DFT results

| Compound | Symmetry | System | Theory | Remark | Result |
|---|---|---|---|---|---|
| Cs₅RbPtTe₂ | Pm | - | r2SCAN+rVV10 | - | heat of formation -0.85 eV per atom |
| LaBi3O6 | Ia-3 | - | PBEsol | - | density 8.33 g cm⁻³; E_hull (compound itself excluded from the hull) 65 meV atom⁻¹ |
| TaNbIr | I4mm | - | r2SCAN | - | heat of formation -0.33 eV per atom |
| Ce₂Rh₂O₇(3 3 1) slab | Fd-3m | - | r2SCAN | may be polar | E_surf 1.19 J/m² |
| Pr₁₀Ge₆O₂₇ | P1 | - | r2SCAN | - | density 6.30 g cm⁻³; E_hull (compound itself excluded from the hull) -7 meV atom⁻¹ |
| Ba32Ga12O | P1 | - | r2SCAN | - | G 8 GPa; elastic modulus (E) 19 GPa |
| Sc₃Co₇B₂ | R-3m | - | r2SCAN | - | heat of formation -0.34 eV per atom |
| K₂Gd₄MgHf₂O₁₂ | C2/c | - | r2SCAN | - | G 52 GPa; elastic modulus (E) 133 GPa |
| SrZrTiO₅ | C2/c | - | derived from HSE06, and from the study of self-trapping (r2SCAN, with the carrier's self-interaction removed), with any spin-orbit correction | - | calculated energy gap, corrected for any spin-orbit coupling, minus the depth of the self-trapped electron state below the CBM 3.41 eV |
| Ag₆BiSbS₈ | P-42m | neutral V_Ag center | r2SCAN+rVV10 | - | vacancy-induced change in total magnetic moment 0.00 μB |
| Mg₄Ti₃O₁₀ | P1 | - | HSE06 | - | V/N 10.9 Å³/atom |
| Ce₂BiO₆ | I4/mmm | - | r2SCAN+rVV10 | - | bulk modulus B 181 GPa |
| AlNbN₂ | P6₃/mmc | - | HSE06 | - | calculated minimum direct band gap 1.99 eV; calculated SOC-corrected band gap 1.47 eV |
| ordered In₀.₅Al₀.₅Bi | I-42d | - | RPBE | relaxed again to a volume 9% larger than its try's | H adsorption energy (RPBE) 0.48 eV |
| Cu₃TaTe₄ | Fmm2 | - | r2SCAN+rVV10 | - | V/N 25.8 Å³/atom |
| TiNb₄S₉ | P6₃/mmc | - | LDA | - | V/N 17.9 Å³/atom |